Computed values

Q: What does r²SCAN with semicore states give for a Ga atom (bonded to 4 O at 1.76 to 2.08 Å) in a-InGaZnO4 (low density, 5.24 g/cc) (defect-free, quenched sample 3) (remark: such values missed their lab check; a learned potential made the glass)?
A: The ⁷¹Ga NMR quadrupolar coupling parameter C_Q is 40.3 MHz.

Q: What does transition-state theory on rev-vdW-DF2//r²SCAN+rVV10 give for the reaction O-H* + Ru(PhEt)(Et-chd) → O-Ru(PhEt)(Et-chd·H)* (Ru(PhEt)(Et-chd) = (1-ethyl-1,4-cyclohexadiene)(ethylbenzene)ruthenium) at a full inhibitor layer of acetic acid (bound by AcOH + OH* → C2H3O2* + H2O; 3.4 per nm²), less one molecule per cell, on OH-terminated amorphous SiO2 (4.1 OH nm⁻²) (1.45 nm² cell, gas at 10 Pa) (remark: not checked against measurements; a spectator ligand has slipped on or left its metal; an unconfirmed saddle; crowded by its periodic images; one patch of a glass that a learned potential made; the product can fall back, so it assumes a further step that takes 1 s; the slab has a lower form; with estimated vibrations)?
A: The common logarithm of the net per-site reaction rate in s⁻¹ at 150 °C, competition from other reactions ignored is -21.2, the common logarithm of the net per-site reaction rate in s⁻¹ at 250 °C, competition from other reactions ignored is -20.3 and the common logarithm of the net per-site reaction rate in s⁻¹ at 350 °C, competition from other reactions ignored is -19.7.

Q: What does transition-state theory on HSE06-D3(BJ)//r²SCAN+rVV10 give for the etch step (*Si)SiF3 → *SiF + SiF2(g) (SiF2 leaving; once the site has reacted with 2 HF) on (2×1)-reconstructed Si(100) carrying one H on every dimer atom (1.18 nm² cell) (remark: r2SCAN+rVV10 missed its lab check on barriers)?
A: The log10[k(25 °C)/s⁻¹] for crossing the barrier is -23.9, the log10[k(250 °C)/s⁻¹] for crossing the barrier is -7.8 and the log10[k(600 °C)/s⁻¹] for crossing the barrier is 0.7.

Q: What does optB88-vdW//r²SCAN+rVV10 give for the reaction O-H* + Hf(NMe2)4 → O-Hf(NMe2)3* + HNMe2 (Hf(NMe2)4 = tetrakis(dimethylamido)hafnium) at a full inhibitor layer of butylamine (bound by BuNH2 + OH* → C4H10N* + H2O; 4.2 per nm²), less one molecule per cell, on OH-terminated amorphous HfO2 (6.7 OH nm⁻²) (1.19 nm² cell) (remark: not checked against measurements; one patch of a glass that a learned potential made; the separated products may be too high)?
A: The reaction energy from the separated reactants to the separated products is -1.03 eV.